DFT results

Crystal	Space group	System	Theory	Remark	Mean electron effective mass [m_e]
Mg<sub>2</sub>Hg<sub>3</sub>Te<sub>5</sub>	Imm2, orthorhombic	applied [100]–[010] shear of +2.25%	PBEsol	-	0.04
AlB<sub>3</sub>N<sub>4</sub>	Imm2, orthorhombic	at p = 6 GPa	GFN1-xTB (tight binding)	doubtful: the gap is so narrow that the bands may be inverted	0.56
CsPbIClBr	Pmmm	+4.5% shear strain between [010] and [100]	PBE	-	0.19
Mg2ZrTiO6	Fm-3m	-	PBE	-	0.27
Cs2AgYCl6	Fm-3m	-	PBEsol	-	0.39
Ga<sub>4</sub>Te<sub>3</sub>S	P3m1, trigonal	-	PBE+D3(BJ)	doubtful	0.19
GaAlP<sub>2</sub>	P3m1, trigonal	+2.4% equibiaxial strain in (11-20), other strain components zero	PBE	doubtful	0.13
OsTeSe	Pmn21	-	WC	-	0.38
BaPbF<sub>2</sub>Cl<sub>2</sub>	R-3m, rhombohedral	-	PBEsol	doubtful	0.99
ScGaO3	R32	-	LDA	-	0.45
SnPbS<sub>4</sub>	P3m1, trigonal	-	r2SCAN+D3(BJ)	-	0.41
wittichenite Cu<sub>3</sub>BiS<sub>3</sub>	-	biaxial ε<sub>∥</sub> = -3.6%, (100) plane	r2SCAN	-	0.49
GaAlO3	R3	-	r2SCAN	-	0.35
Mg<sub>2</sub>SnSiO<sub>6</sub>	R3, rhombohedral	+3% equibiaxial strain in (0001), other strain components zero	r2SCAN	-	0.37
Cu<sub>8</sub>O<sub>3</sub>S	P-42m, tetragonal	uniaxial strain ε = +2% along [110]	PBE	-	0.36
Ge<sub>4</sub>ScBi<sub>3</sub>Te<sub>10</sub>	Pm, monoclinic	-	LAK	-	0.16
BaSrTi2O6	P4/mmm	-1.5% uniaxial strain along [001]	PBE	-	0.59
inverse spinel MgGa<sub>2</sub>O<sub>4</sub>	Imma, orthorhombic	-	PBE+D3(BJ)	-	0.27
Cs3Cl2Br	Immm	-2.4% uniaxial strain along [100]	r2SCAN	-	0.39
clinoenstatite-type MgGeO<sub>3</sub>	-	uniaxial strain ε = +3% along [001]	PBE	-	0.34
smithsonite (ZnCO<sub>3</sub>)	R-3c, rhombohedral	lattice fixed to that of NiCO<sub>3</sub>	r2SCAN	-	0.73
MgAl2TiO6	R-3	-	revPBE	doubtful	2.77
Y<sub>2</sub>Sc<sub>2</sub>AlN<sub>5</sub>	Cm, monoclinic	-	PBEsol	-	0.26
La<sub>2</sub>YLuO<sub>6</sub>	P3m1, trigonal	uniaxial strain ε = +1% along [11-20]	PBE	doubtful	1.62